Computed values

Calculations on Ca2AuZn2Sb3 (space group P63/mmc) (at 0.5 GPa) with HSE06 yield a calculated band gap of 0.00 eV.
With r2SCAN+rVV10, we obtain for Pd3InSn2Sb6 (space group R-3) a calculated band gap of 0.00 eV.
Calculations on rhombohedral NaYIn$_{2}$I$_{6}$ (space group R3) with DD-PBE0 yield a calculated band gap of 3.51 eV.
Calculations on RuCo3CuAl3 (space group P4mm) with HSE06 yield a calculated band gap of 0.00 eV.
With GLLB-SC, we obtain for Sc2S2Te (space group Immm) (+3% biaxial strain in the (001) plane) a calculated band gap of 2.19 eV.
Calculations on orthorhombic CoNiInSb (space group Pmma) (ε$_{biax}$ = +3% in the (100) plane) with HSE06 yield a calculated band gap of 0.00 eV.
Calculations on NbSc2NaO6 (space group R3) with HSE06 yield a calculated band gap of 5.39 eV.
With DD-r2SCANH, we obtain for tetragonal carbon dioxide (CO$_{2}$) (space group P4$_{2}$/mnm) (pressure: 0.5 GPa) a calculated band gap of 11.83 eV.
Calculations on orthorhombic molybdenum digermanide (MoGe$_{2}$) (space group Pnma) with HSE12 yield a calculated band gap of 0.00 eV. Experimentally, MoGe2 (phase not stated) has a band gap of 0 eV (metallic, no gap).
Calculations on AlSe (space group Pnnm) with GW (G₀W₀@r2SCAN) yield a calculated band gap of 2.64 eV.
Calculations on trigonal Ag$_{2}$PdAl$_{3}$ (space group P3m1) with r2SCAN yield a calculated band gap of 0.00 eV.
Calculations on rhombohedral Cu$_{3}$AuS$_{2}$ (space group R32) (under uniaxial strain of +1.5% in the [0001] direction) with evGW0@PBEsol (remark: doubtful: the step to a band edge, which was taken from another method's bands, may not hold here) yield a calculated band gap of 1.56 eV.